First-principles data

Formula, Case, Theory, Remark, Result
W monomer at an A step (square microfacet) on Ag(111), -, DFT-PBEsol, "the same calculation in r2SCAN+rVV10 missed its lab check on metal adatoms; the adatom is metastable, as it's lower once it enters or rearranges the surface", "E_ads at the step foot (vs. free atom, negative = bound) -3.836 eV"
V_O near the a-HfO2/a-Al2O3 interface, 1.9 Å into the amorphous Al2O3 from interface 1, HISS, one site in one model; shallow levels aren't counted; a lower structure may be missing, "preferred charge state for a Fermi level at the valence band top of amorphous HfO2 2 e; equilibrium defect charge in the n-type limit, EF = EC of amorphous HfO2 0.00 e"
amorphous gallium zinc oxide with an atomic Ga:Zn ratio of 1:2, "24 Ga atoms, defect-free, quenched sample 6", LAK on r2SCAN geometries, such values missed their lab check; a learned potential made the glass, average magnitude of the ⁷¹Ga quadrupole coupling constant C_Q over all Ga atoms 15.7 MHz; average magnitude of C_Q(⁷¹Ga) for the 20 Ga atoms bonded to 4 O 15.4 MHz; average magnitude of C_Q(⁷¹Ga) for the 4 Ga atoms bonded to 5 O 17.4 MHz
"SiH3SiH2SiH2/IrSi(011) (b < a < c setting, Si-terminated) with 8.9 Cl/nm² preadsorbed", 1.57 nm² cell, RPBE//rev-vdW-DF2, the same calculation in rev-vdW-DF2 missed its lab check on clean surfaces, formation energy relative to SiH4(g) and H2(g) 0.59 eV
monoclinic Ga2O3, "Ca-on-Ga substitution complexed with an O vacancy, on the Ga site with 6 O neighbours at a mean 2.00 Å and the O site with 3 Ga neighbours at a mean 1.87 Å, net spin 1 μB at charge 0 and 0 μB at charge -1, in a metastable form at charge 0", HISS, one charge is never the lowest (negative U); this method missed its lab check, (0/-) charge transition level above the VBM 2.91 eV; (0/-) charge transition level below the CBM 2.48 eV
bilayer van der Waals heterostructure of MgBr2 on HfSe2 in the antiparallel AbC AcB configuration, "sites lettered from the bottom, anions in capitals, strained to a common lattice", optB86b-vdW, not checked against measurements, electrostatic potential of the top vacuum region relative to the bottom one 130.9 mV; interlayer shear mode (SM) frequency for rigid layers 14.3 cm^-1; ω_LBM (rigid layers) 29.6 cm^-1
2×1-reconstructed (100) face of silicon with each row consisting of identically oriented OH–Si–Si–H dimers, "band of the Si-O stretch of O bonded to Hf and Si (mixed with the antisymmetric Hf-O stretch of O bonded to Hf and Si; the lower in wavenumber of 2 such; one mode per cell) at the reacting site after the step O-H* + O-HfCl3* → (O)2HfCl2* + HCl (earlier: HfCl4 binds at O-H and loses Cl as HCl), 1.2 nm² cell", r2SCAN+rVV10, the product may have lower forms, harmonic frequency 830 cm^-1; harmonic band position after H → D exchange 830 cm^-1
O vacancy near the HfO2/In-terminated InP(001) interface, "1.2 Å into the amorphous HfO2 from interface 1, the upper cation-terminated (001) face of InP against HfO2, at a site bonded to 2 Hf + 1 In", TASK, one site in one model; a metastable level in HSE06; the same calculation in HSE06 missed its lab check, "E(+1/0) − EV, with EV of InP 0.81 eV"